DFT results

We ran PET-OMat-S (machine-learned potential) on MnCo2 (space group #69) and found that its V/N is 11.3 Å^3/atom.
We ran DFT-LDA on Pt2Ge2TeSe (space group P21) (2 + 2 superlattice) (remark: doubtful: the gap is so narrow that the bands may be crossed or inverted) and found that its calculated bandgap energy is 0.10 eV.
We ran PET-OMat-S (machine-learned potential) on Nb2SeS (space group #25) (1/1 superlattice) and found that its ΔEf is -0.72 eV atom⁻¹.
When A15 Ta3Ge is calculated with r2SCAN meta-GGA, the ΔEf is -0.19 eV atom⁻¹.
When Ta5Nb5Ru2 (space group #13) (2/2 superlattice) is calculated with r2SCAN meta-GGA, the ΔEf is -0.21 eV atom⁻¹.
When ZrSnO4 (space group #65) (1/1 superlattice) is calculated with GGA-PBEsol, the average electron effective mass is 0.36 m_e.
We ran GGA-PBEsol on MoWPt4Co2 (space group #38) (1/1 superlattice) and found that its average distance from W to its 12 nearest neighbors is 2.686 Å.
We ran AM05 on Ti3Nb3Si2 (space group #11) (2/2 superlattice) (remark: doubtful: it includes the strain energy of another functional's geometry) and found that its ΔEf is -0.40 eV atom⁻¹.
When La2ZnCdSi2 (space group Pc) (2 + 2 superlattice) is calculated with PET-MAD-S 1.6 (machine-learned potential), the ΔEf is -0.63 eV atom⁻¹.
We ran GGA-PBEsol on Ti2MoCo (space group P4/mmm) and found that its V/N is 14.0 Å^3/atom.
When beta-CuCNS (space group #160) is calculated with RPA@r²SCAN, the ΔEf is 0.13 eV atom⁻¹.
We ran r2SCAN meta-GGA on rock salt MgSe (space group #225) and found that its calculated bandgap energy is 2.48 eV. Experiment gives MgSe (zinc blende, F-43m) a band gap of 4.05 eV (300 K).